DFT results

HfNiSi (hafnium nickel silicide) (space group No. 166), neutral vacancy on the nickel sublattice (7-fold site), 36-atom cell, from the pure elements / DFT (PBEsol) / formation enthalpy: 1.44 eV
NaP2S6Y (space group No. 2), neutral vacancy on the sulfur sublattice (site 1 of 6), 40-atom cell, from the pure elements / HSE06 hybrid DFT (remark: doubtful: it includes the strain energy of another functional's geometry) / formation enthalpy: 1.46 eV
InAlPAs (space group Pmm2), neutral Al vacancy (next to 4 As), 32-atom cell, from the pure elements / WC (remark: doubtful: it includes the strain energy of another functional's geometry) / formation enthalpy: 4.03 eV
VPd6Sb (space group P4/mmm), neutral Sb-on-V antisite, 32-atom cell, from the pure elements / HSE06 hybrid DFT (remark: doubtful: it includes the strain energy of another functional's geometry) / formation enthalpy: -0.45 eV